Computed values

| crystal | symmetry | method | color coordinate L* | CIE a* | b* (CIELAB color) | C* |
|---|---|---|---|---|---|---|
| cubic BaPd₄Si₁₂ | Im3̄, no. 204 | r2SCAN | 79 | 0.00 | 0.00 | 0.00 |